Computed values

At the GGA-PBEsol level, trigonal yttrium scandium sulfide YSc2S3 in P-3m1, No. 164 (-3% uniaxial strain along [11-20]) shows an average DOS within approximately ±0.2 eV of the Fermi level of 0.451 states/eV per atom, a strain energy per atom of 5.377 meV atom⁻¹ and a uniaxial stress (+ tensile, − compressive) of -3.111 GPa.
According to GGA-PBEsol, cubic ruthenium platinum phosphide RuPtP in F-43m, No. 216 (+1% biaxial strain in the (110) plane) has an average DOS within approximately ±0.2 eV of the Fermi level of 0.347 states/eV per atom, an average vF of 8.340 10⁵ m/s, a strain energy per atom of 2.977 meV atom⁻¹ and an average in-plane stress (σxx + σyy)/2 (tensile > 0) of 3.507 GPa.